Formula, Space group, Theory, Remark, Computed electronic band gap [eV]
Mo4BaSb2O16, C2/c, r²SCAN+rVV10, -, 2.76
AuCs3Ge4, Pmmn, HSE06, -, 1.34
Ga4CdAs4S, R3m, HSE06, -, 1.24
RuNd2LiO6, P2_1/c, HSE06, 4f levels left out, 2.56
ScKRb2F6, I4/m, HSE06, -, 8.82
Al12AuY4, Im-3m, r2SCAN, -, 0.00
LiHgPS4, I-4, r2SCAN, -, 2.67
ZnTi2N, Cmcm, r2SCAN, -, 0.00